Ca9O18Si4 (No. 14), (100)-oriented surface by r²SCAN => surface energy per unit area 0.83 J/m^2
BLu12O42PZr10 (No. 8), (010)-oriented surface by r²SCAN (remark: perhaps lowered by a distortion) => surface energy per unit area 1.13 J/m^2
AlBe3Cu3SiTe8 (No. 81), (101)-oriented surface by r2SCAN+rVV10 => surface energy per unit area 0.64 J/m^2
P2Si2W (No. 194), (10-11)-oriented surface by r²SCAN => surface energy per unit area 1.23 J/m^2
AlInSb2 (No. 122), (102)-oriented surface by r²SCAN => surface energy per unit area 0.54 J/m^2
Nd3Rb3S5Se (No. 173), (11-22)-oriented surface by r²SCAN => surface energy per unit area 0.52 J/m^2
Ta4NbRe5 (R-3m), (11-23) surface by r²SCAN => surface energy per unit area 3.70 J/m^2
Al2DyO6Sm (No. 31), (210)-oriented surface by r²SCAN => surface energy per unit area 1.78 J/m^2
As7In8NS32 (No. 81), (112)-oriented surface by r2SCAN+rVV10 (remark: may be polar) => surface energy per unit area 0.44 J/m^2
AsSiZr2 (No. 194), (20-21)-oriented surface by r²SCAN => surface energy per unit area 1.34 J/m^2
Ta2Au6Al (Fmmm), (101) surface by r²SCAN => surface energy per unit area 1.36 J/m^2
AcO4Ta (No. 14), (100)-oriented surface by r²SCAN => surface energy per unit area 0.73 J/m^2
Ge10Os4Y5 (No. 127), (310)-oriented surface by r²SCAN => surface energy per unit area 1.43 J/m^2
LiO6PrSi2 (No. 15), (110)-oriented surface by r²SCAN => surface energy per unit area 0.81 J/m^2
IrPrTe (No. 216), (100)-oriented surface by r2SCAN+rVV10 => surface energy per unit area 1.10 J/m^2
Cs2TaVN4 (F-43m), (111) surface by r²SCAN (remark: may be polar) => surface energy per unit area 1.20 J/m^2
V6Cu7Al (C2/m), (001) surface by r²SCAN => surface energy per unit area 1.71 J/m^2
InSe8Ta4 (No. 160), (11-23)-oriented surface by r²SCAN (remark: may be polar) => surface energy per unit area 0.53 J/m^2
Br5Cd2Li5Mg2Te5Zn (No. 25), (100)-oriented surface by r²SCAN => surface energy per unit area 0.27 J/m^2
HgCd2F6 (Immm), (031) surface by r2SCAN+rVV10 => surface energy per unit area 0.58 J/m^2
CaLi2N6Na2Si2Sr2 (No. 8), (001)-oriented surface by r²SCAN (remark: may be polar) => surface energy per unit area 0.92 J/m^2
CsMgBi (Pnma), (201) surface by r2SCAN+rVV10 => surface energy per unit area 0.40 J/m^2
CSc2 (No. 166), (0001)-oriented surface by r²SCAN => surface energy per unit area 1.08 J/m^2
AsIn4P3 (No. 121), (110)-oriented surface by r²SCAN => surface energy per unit area 0.68 J/m^2
Ti2FeCo3Sn2 (Pn-3m), (110) surface by r²SCAN => surface energy per unit area 1.89 J/m^2
Al2NiPt (No. 225), (211)-oriented surface, spin polarisation off by r2SCAN+rVV10 => surface energy per unit area 1.98 J/m^2
Ni13Pt11 (No. 139), (103)-oriented surface by r²SCAN => surface energy per unit area 1.79 J/m^2
Fe5Co4Si (Cmmm), (001) surface by r²SCAN => surface energy per unit area 2.53 J/m^2
Pt2Ge (P-3), (2-1-11) surface by r²SCAN => surface energy per unit area 1.19 J/m^2
monoclinic C5Nb6, (100)-oriented surface by r²SCAN => surface energy per unit area 1.86 J/m^2
Li24BeZn7P4 (P3m1), (10-10) surface by r²SCAN (remark: perhaps lowered by a distortion) => surface energy per unit area 0.73 J/m^2
Tl7Pb15Bi5O (R3m), (01-15) surface by r2SCAN+rVV10 => surface energy per unit area 0.48 J/m^2